| compound | symmetry | method | result | experiment |
|---|---|---|---|---|
| CuAl2 | C2/m | PBE | cell parameter a 13.89 angstrom; unit-cell parameter b 2.807 angstrom; lattice constant c 4.741 angstrom; ρ 4.439 g/cm3; average distance from each atom to its closest neighbor 2.629 angstrom; angle β between the conventional lattice vectors a and c 107.9 degrees | CuAl2 (I4/mcm): density = 4.35 g/cm³ |
| alpha-hafnium nitride chloride | - | PBE+D3(BJ) | theoretical energy gap 2.17 eV | HfNCl (β, R-3m): band gap = 3.5 eV (indirect, approximate) |